crystal; symmetry; system; method; remark; principal ¹⁷⁷Hf hyperfine value (smallest in size) [MHz]; principal ¹⁷⁷Hf hyperfine value (middle in size) [MHz]; principal ¹⁷⁷Hf hyperfine value (largest in size) [MHz]
monoclinic HfO₂; P2₁/c, monoclinic; substitutional Y impurity at the Hf site next to a substitutional Zr impurity at the Hf site, charge 0, spin 1/2, about C1 symmetry, nucleus: Hf with 7 O at 2.04 to 2.21 Å, 2.14 Å from the atom with the most spin; HSE06; the isotropic part lacks core polarization; -16.7; -17.7; -19.5